Computed values

r2SCAN+rVV10 gives the etch step (*Si)GeH2(OH) + HCl(g) → *SiH + GeH2Cl(OH)(g) (HCl breaking the last Ge-Si back bond) on H-Si(111) surface with each top Si atom singly terminated (lateral cell size: 1.15 nm²) a change in surface-normal dipole per cell at the TS vs. the pre-reaction surface (outward positive) of -0.01 e Å, a transition-state Hirshfeld charge of the reacting silicon atom of 0.06 e, a transition-state Hirshfeld charge of the reacting germanium atom of 0.40 e, a transition-state Hirshfeld charge of the reacting chlorine atom of -0.24 e, a transition-state Hirshfeld charge of the reacting hydrogen atom of -0.04 e and a dipole moment change Δμ<sub>z</sub> per cell (z pointing out of the surface, after minus before the step, any volatile product removed) of 0.17 e Å.